{"compound": "H-decorated V_O near the interface between the (001) face of monoclinic HfO2 and amorphous SiO2", "system": "1.5 Å into the monoclinic HfO2 from interface 1", "method": "TASK", "remark": "one site in one model; a metastable level in HSE06; the same calculation in HSE06 missed its lab check", "E(+1/0) − E_v, m-HfO2 [eV]": 4.18}
{"compound": "hydroxylated anatase TiO2(001) surface (4.7 terminal OH/nm²)", "system": "C atom (in C7H18NSi, which has no bond to the surface; bonded to 2 H and 2 C; one of 2 alike) of reacted trimethyl(pyrrolidino)silane (turned into C7H18NSi (with H from the slab, with no bond to the surface)), coverage 0.78 per nm²", "method": "HSE06 ΔSCF on r2SCAN+rVV10 geometries", "remark": "not checked against measurements; the real surface's full reconstruction is left out; other products may be lower", "core-level C 1s binding-energy shift (relative to C bonded to 2 H and 2 C in gaseous SiMe3(NC4H8)) [eV]": 0.59}